First-principles data

We ran r²SCAN on Li2SrZnF6 (R3) and found that its minimum Li–F interatomic distance is 1.89 Å, its minimum Zn–F interatomic distance is 2.02 Å and its minimum Sr–F interatomic distance is 2.37 Å.